Task: estimate the GGA-PBE result for a neutral Te vacancy (site 6 of 6) in Mo4SSeTe6 [P3m1] (36-atom cell).
Answer: theoretical energy separation between the highest filled and lowest empty states 0.000 eV